KSbSe2 [P4/mbm] by LAK -> theoretical band gap 0.00 eV
BeZn4Se2Te3 [#160] by SevenNet-0 (machine-learned potential) (remark: without LO-TO splitting) -> highest zone-center phonon frequency 413 cm-1